DFT results

With r2SCAN, we obtain for a Ga atom (bonded to 5 O at 1.80 to 2.15 Å) in a-InGaZnO4 (cooling rate 3 K/ps) (non-defective cell, melt-quench realization 2) (remark: such values missed their lab check; a learned potential made the glass) a NQCC C_Q for Ga-71 of 13.5 MHz and a quadrupolar asymmetry parameter η_Q of 0.43.